orthorhombic perovskite zinc metagermanate was studied in DFT (r2SCAN), where its compression modulus equals 233 GPa.
Within r²SCAN+rVV10, In₄Sn (#166) is found to have a computed band gap of 0.00 eV.